a mean-field microkinetic model on RPBE//rev-vdW-DF2 (worse than guessing on published processes) gives thermal ALD of NiSi on Ni/Si-terminated NiSi(111) from Ni(Me-amd)2, then Si2Cl6, then H2 (doses: 10 Pa for 2 s then 100 Pa for 10 s then 100 Pa for 10 s, with 5 s purges, Me-amd: N,N'-dimethylacetamidinate) (remark: this model missed its lab check; growth from the precursor alone may be false; the precursor already loosens a ligand as it lands; the model has no sink for the precursor's carbon, so any that stays limits growth; unlimited, CVD-like growth from an endless supply of gas, off the film's composition, with solid C favoured) a net Ni growth per cycle (300 °C) of 4.3 atoms/nm², a net Si growth per cycle (300 °C) of 0.00 atoms/nm², a net Ni growth per cycle (400 °C) of 920 atoms/nm² and a net Si growth per cycle (400 °C) of 0.00 atoms/nm².
a mean-field microkinetic model on r2SCAN+rVV10//rev-vdW-DF2 (worse than guessing on published processes) predicts that thermal ALD of Ni2Si on Ni-terminated δ-Ni2Si(100) (axes b < a < c) from Ni(EtCp)2, then SiH4, then H2 (doses: 10 Pa for 2 s then 100 Pa for 10 s then 100 Pa for 10 s, with 5 s purges) (remark: this model missed its lab check; growth from the precursor alone may be false; the model has no sink for the precursor's carbon, so any that stays limits growth; saturation is unsure, as dense layers rebuild the surface; no growth of Ni2Si, with solid SiC favoured; that may be false, as this functional puts deposition too far uphill) has a net Ni growth per cycle (200 °C) of 0.15 atoms/nm² and a net Si growth per cycle (200 °C) of 0.30 atoms/nm².
a mean-field microkinetic model on optB88-vdW//rev-vdW-DF2 (worse than guessing on published processes) predicts that thermally activated (plasma-free) ALD of NiSi2 on NiSi2(111) with Si termination, half-cycles in the order Ni(PF3)4, SiH3N(CH3)2 (doses: 10 Pa for 2 s then 100 Pa for 10 s, with 5 s purges) (remark: this model missed its lab check; no growth of NiSi2, with solid Si3N4 favoured; that may be false, as this functional puts deposition too far uphill) has a net Ni growth per cycle (100 °C) of 0.00 atoms/nm² and a net Si growth per cycle (100 °C) of 0.00 atoms/nm².